Computed values

DFT (r2SCAN) gives wz-GaN with a cation-site Sc concentration of 33.3% ((0001)-oriented film at -2% epitaxial strain, biaxial, one Ga32Sc16N48 special quasirandom structure, uniform switching through the hexagonal layered (h-BN-type) phase) (remark: the same calculation in r2SCAN+rVV10 missed its lab check; real films switch at far lower fields) an intrinsic coercive field from the path's steepest slope (forward) of 33.8 MV/cm and an intrinsic coercive field from the path's steepest slope (backward) of 33.7 MV/cm.

DFT (r2SCAN) predicts that ZnO in the P63mc structure containing 5.9×10²⁰ antimony impurities per cubic centimeter on 1.39% of the zinc lattice positions (ordered neutral dopants, r2SCAN lattice parameters of the pristine host, site symmetry 3m, spin-orbit coupling neglected) (remark: not checked against measurements; another form is close in energy, and other methods may prefer it; one dopant per cell can't show mixed charge states) has a number of free electrons per dopant of 1.

LC-ωPBE-D3(BJ)/SMD//B3LYP-D4 with no outer waters and a literature proton hydration energy gives the aqueous equilibrium [Fe(NH3)2(H2O)4]³⁺ ⇌ [Fe(NH3)2(OH)(H2O)3]²⁺ + H⁺ (remark: the same calculation in ωB97M-V/SMD missed its lab check; the method's mean absolute error on like measurements is 4.1 log units) a pKa at 25 °C of -4.4.

DD-PBE0 on HSE06 geometries predicts that interstitial Cu in monoclinic HfO2 in P21/c (charge 0, spin 1/2, about C1 symmetry, nucleus: Cu with 4 O at 1.95 to 2.37 Å and 4 Hf at 2.57 to 2.74 Å, part of the defect and with the most spin) (remark: not checked against measurements; this charge is never the stable one) has a quadrupole coupling eQVzz/h of ⁶³Cu of -42.5 MHz.

HSE06-D3(BJ)//r2SCAN+rVV10 gives the reaction Si-H* + PCl3 → Si-Cl* + PHCl2 on Si(100)-(2×1), with one H on each dimer atom (1.18 nm² cell) (remark: not checked against measurements) a reaction energy (from the separated reactants to the adsorbed products) of -1.07 eV, a reaction energy (from the separated reactants to the separated products) of -0.67 eV and a desorption energy of the gaseous product of 0.40 eV.

rev-vdW-DF2 predicts that SiH2CH3* → SiHCH3* + H* on Si-terminated TiSi(210) (b < c < a) (remark: this method missed its lab check) has an activation barrier from the adsorbed reactant of 0.26 eV.

LAK on r2SCAN+rVV10 geometries predicts that N-substituted 2H-WSe2 (P63/mmc, 2.08% of Se replaced, N_N = 6.7×10²⁰ cm⁻³) (bulk layered material, ordered neutral dopants, lattice constants fixed at pristine r2SCAN+rVV10 values, SOC neglected) (remark: not checked against measurements; its carriers are neither clearly free nor bound) has a shift of the conduction band edge on doping (aligned at the host's cores) of 0.070 eV, a spectral weight kept by the conduction band edge of 93 %, a share of the conduction band edge on N of 0.2 % and a spin splitting of the conduction band edge (minority minus majority) of 0.020 eV.

PBEsol on HSE06 geometries predicts that B replacing Si in disilicon dinitride oxide in Cmc21, orthorhombic (charge +1, spin 1, about C1 symmetry, nucleus: O with 2 Si at 1.61 to 1.65 Å, 2.68 Å from the atom with the most spin) has an isotropic ¹⁷O hyperfine coupling a of -4.48 MHz, an axial ¹⁷O hyperfine coupling b (A∥ = a + 2b) of -2.84 MHz, a quadrupole coupling eQVzz/h of ¹⁷O of -4.80 MHz and a net spin on the atom (in its Voronoi cell) of 0.034 electrons.

HSE06 (partly with r2SCAN force constants) + T-matrix and Boltzmann transport gives a substitutional B impurity in cubic diamond (carbon) (uncharged, spin magnetic moment 1 μ_B) (remark: the same calculation in r2SCAN missed its lab check; leaves out scattering by the defect's spin or reorientation; the change in the bonds probably reaches beyond the atoms calculated; rough, as its electronic state depends on the k-points; the force constants are rough) a threshold defect concentration (lowering the lattice thermal conductivity at 300 K by 10%) of 8.2e+18 cm⁻³ and a threshold defect concentration (lowering the lattice thermal conductivity at 300 K by 50%) of 1.2e+20 cm⁻³.

HSE06 on r2SCAN geometries predicts that an In atom (bonded to 6 O; 2.97 Å from the defect) at interstitial H (charge -1; as a hydroxyl; nearest metals In at 2.5 Å, Zn at 2.6 Å, In at 2.7 Å, In at 2.7 Å and In at 3.0 Å) in amorphous 4:1:1 indium-gallium-zinc oxide (remark: such values missed their lab check, which had only other elements; a learned potential made the glass; it may ionize in a larger cell; metals trap two of the electrons, and in HSE06 such forms are almost never as stable as charge +1) has a quadrupole coupling C_Q of ¹¹⁵In of -125 MHz.

B2GP-PLYP-D3(BJ)//ωB97X-D3(BJ) predicts that the gas-phase dissociative ionization e⁻ + AlMe(NH3) → AlMe + NH3⁺ + 2 e⁻ (remark: not checked against measurements) has a thermochemical threshold energy at 0 K of 10.45 eV.

RPBE//rev-vdW-DF2 gives Al(C2H5)Cl on Al-terminated Al3Ti(110) (remark: the same calculation in rev-vdW-DF2 missed its lab check) a formation energy (against Al(s), CH4(g), HCl(g) and H2(g)) of -0.12 eV.

ωB97M-V/SMD//B3LYP-D4 with no outer waters and a literature proton hydration energy predicts that [Fe(C2H3N3)(H2O)5]2+ = [Fe(C2H2N3)(H2O)5]+ + H+ (aqueous) (ligand, in any protonation state: 1,2,4-triazole) (remark: this method missed its lab check; the method's mean absolute error on like measurements is 4.1 log units) has a pKa at 25 °C of 6.7 and a standard Gibbs energy of reaction at 25 °C of 38.3 kJ/mol.

r2SCAN+rVV10 predicts that Pb on the Hf sublattice at the 180° domain boundary on (010) in polar orthorhombic Hf0.5Zr0.5O2 (Pca2_1, No. 29) (sign change of the tetragonal order parameter at a locally Pbca wall, polar sheets in register, layer-by-layer cation order along c, charge 0 defect at (x, y, z) = (0, 0, 0) of the nonpolar parent cell, one every 53 Å² of wall) (remark: not checked against measurements) has a binding energy to the wall (positive if they attract) of 0.015 eV and a size of its energy difference between the two domains of 0.000 eV.

transition-state theory on ωB97M-V//r2SCAN+rVV10 with a CCSD(T) cluster correction predicts that the reaction N-H* + SiMe3Cl → N-SiMe2Cl* + CH4 (first ligand exchange) on (0001) surface of β-Si3N4 covered by 6.0 NH2 and 6.0 NH per nm² (in-plane supercell area 1.50 nm²) (remark: r2SCAN+rVV10 missed its lab check on barriers; a higher saddle may lie on the way) has a log10 of the rate of crossing the barrier in s⁻¹ (from the gas at 1 Torr, per free site, 100 °C) of -26.0, a log10 of the rate of crossing the barrier in s⁻¹ (from the gas at 1 Torr, per free site, 200 °C) of -20.6, a log10 of the rate of crossing the barrier in s⁻¹ (from the gas at 1 Torr, per free site, 300 °C) of -17.1, a log10 of the rate of crossing the barrier in s⁻¹ (from the gas at 1 Torr, per free site, 400 °C) of -14.6, a log10 of the rate constant of crossing the barrier in s⁻¹ (from the adsorbed state, 100 °C) of -20.0 and a log10 of the rate constant of crossing the barrier in s⁻¹ (from the adsorbed state, 200 °C) of -13.5.

PBE0-D3(BJ)/SMD//B3LYP-D4 predicts that the oxidative attack of H2SO5 on the Si–Si bond of Si(SiH3)(OH)2–SiH3 (a cluster representing silicon) in water (3 additional explicit water molecules, 1 M preassociated etchant, single-step oxidation) (remark: this method missed its lab check) has a Gibbs energy of the reactant complex relative to the separated reactants (25 °C) of 11.6 kJ/mol, a Gibbs energy of the transition state relative to the separated reactants (2 Si-O bonds form, Si-Si breaks, O-O breaks and H transfer, 25 °C) of 97.5 kJ/mol and a Gibbs energy of the product complex relative to the separated reactants (25 °C) of -522.2 kJ/mol.